First-principles data

At the r2SCAN level, Y<sub>4</sub>PS<sub>3</sub> (space group I4/mmm) shows a bare intraband plasma frequency ħω_p of 5.48 eV, a minimum unscreened plasma energy over polarizations of 4.33 eV, a first (lowest) plasmon energy of 2.37 eV, a spectral width of the transmission window above the plasmon of 0.27 eV, a Q<sub>LSP</sub> (−ε′/ε″) at 633 nm of 3.0 and a percentage of solar radiation absorbed by an opaque slab of 32 %.
At the r2SCAN level, CaNi2Cu3 (space group P6/mmm) shows a mean Bader atomic volume of calcium of 12.7 Å³, a mean Bader atomic volume of nickel of 14.0 Å³ and a mean Bader atomic volume of copper of 14.5 Å³.
At the r2SCAN+SOC level, CoNi<sub>2</sub> (space group P2<sub>1</sub>/m) shows a magnetocrystalline anisotropy constant of 0.39 MJ/m³, a magnetic anisotropy energy (MAE) of 0.026 meV per magnetic atom, a μ₀H_a of 0.81 T, a dimensionless magnetic hardness (κ) of 0.58, an upper limit of the energy product of 291 kJ/m³ and a μ₀M_spin of 1.21 T.
At the r2SCAN level, ScMoGe (space group Pnma) shows a scandium electric field gradient (V<sub>zz</sub>) of 1.29 ×10²¹ V/m², a Sc quadrupolar asymmetry parameter η<sub>Q</sub> of 0.46, a modulus of the scandium nuclear quadrupole coupling e²Qq/h of 6.87 MHz, a highest NQR transition frequency for Sc of 1.44 MHz, a molybdenum electric field gradient (V<sub>zz</sub>) of 5.13 ×10²¹ V/m² and a Mo quadrupolar asymmetry parameter η<sub>Q</sub> of 0.80.
According to r2SCAN, K3CuCd2F9 (space group C2/m) has a b-axis hole mass m<sub>h</sub>,b of 1.6 m_0 and a hole mass m<sub>h</sub> at 19 degrees from [10−1] of 4.2 m_0.
According to r2SCAN, YbNiIr (space group Imma) has an Yb 5d partial density of states at the Fermi level per eV per Yb atom of 0.28, an Yb 4f partial density of states at the Fermi level per eV per Yb atom of 3.36, a Ni 3d partial density of states at the Fermi level per eV per Ni atom of 0.79 and an Ir 5d partial density of states at the Fermi level per eV per Ir atom of 0.86.
At the r2SCAN+rVV10 level, In(TeO3)Cl (space group P21/c) shows a modulus of rigidity of 27.6 GPa, a modulus of elasticity of 69.2 GPa, a negative ratio of transverse to axial strain of 0.25, a ρ of 5.51 g cm⁻³, a K of 41.9 GPa and a universal anisotropy index A^U of 3.4.
At the r2SCAN level, V<sub>4</sub>GaAsN<sub>2</sub> (space group P-6m2) shows an energy width ΔE of the hyperbolic window of 0.00 eV and a ⟨ε<sub>2</sub>^inter⟩ (800–2500 nm) of 45.